Q: What does r2SCAN give for La5PdCu2 (Fmmm)?
A: The D(E) averaged from about 0.4 eV below to about 0.4 eV above EF is 1.165 states/eV per atom.

Task: estimate the LDA result for H_{i}× in La10Ge3As3 (P31m, No. 157) (48-atom cell, from the pure elements) (remark: doubtful: it includes the strain energy of another functional's geometry).
Answer: energy of formation -1.1 eV

Task: estimate the r2SCAN result for Cr_{Cu} (site 1 of 2) in enargite-type copper thiophosphate (16.7% Cr).
Answer: computed largest energy gap near the Fermi level 0.480 eV and computed ε(lowest unoccupied) − ε(highest occupied) 0.480 eV

Q: What does r2SCAN give for a neutral Hg vacancy in CdHg2S3 (Cm) (30-atom cell, from the pure elements) (remark: doubtful: it includes the strain energy of another functional's geometry)?
A: The energy of formation is 2.5 eV.

Task: estimate the r²SCAN+SOC result for Sc4SiAsS2 (P2/m, No. 10).
Answer: D(E) averaged from about 0.4 eV below to about 0.4 eV above EF 0.269 states/eV per atom

Q: What does PBEsol give for SrMgHfPt2 (I-4m2)?
A: The incompressibility is 93 GPa.

Task: estimate the r2SCAN result for Mg6Y2Zr (P6/mmm, No. 191).
Answer: E_f 0.0 eV atom⁻¹

Q: What does r²SCAN+rVV10 give for Pb_{As} in Ca2AlGeAs (P-1, No. 2) (1 in 6)?
A: The net spin magnetic moment per cell is 1 μB and the max. atomic spin moment ms is 0.221 μB.

Task: estimate the PBEsol result for V_{Ni}× (site 1 of 2) in RhFeNi2O6 (R3, No. 146) (40-atom cell, from the pure elements) (remark: doubtful).
Answer: energy of formation 1.1 eV

Q: What does PBEsol+D3 give for MgZn3Se2Te2 (Cmm2, No. 35)?
A: The average volume per atom is 26 Å³/atom.

Q: What does r²SCAN+rVV10 give for the (010) surface of HfTaNiSi2 (C2/m, No. 12) (3.8 Å film)?
A: The workfunction is 4.5 eV.

Q: What does r2SCAN give for Fe2Co3Ge (P-3m1, No. 164)?
A: The max. atomic spin moment ms is 3.146 μB.

Task: estimate the r2SCAN result for the (100) surface of RuPtNi2 (I-4m2, No. 119) (3.6 Å film) (remark: doubtful: the cells may be in different spin or electronic states, so their differences needn't come from the stated change).
Answer: surface energy σ 2.4 J/m^2

Task: estimate the HSE06 result for SrMgSe2 (R-3m, No. 166).
Answer: a 4.150 angstrom, lattice constant c 20.34 angstrom, density 4.431 g/cm^3, mean nearest-neighbor separation 2.876 angstrom and closest atom–atom distance 2.811 angstrom

Task: estimate the HSE12s result for v_{Ta}× (next to 1 Hf, 3 Ta and 12 V) in HfTa3V8 (P3m1, No. 156) (36-atom cell).
Answer: D(E) averaged from about 0.4 eV below to about 0.4 eV above EF 0.871 states/eV per atom

Q: What does r2SCAN give for Se_{Zr}× in Hf2ZrSe2Te4 (P3m1, No. 156) (36-atom cell, from the pure elements) (remark: doubtful: it includes the strain energy of another functional's geometry)?
A: The energy of formation is 4.5 eV.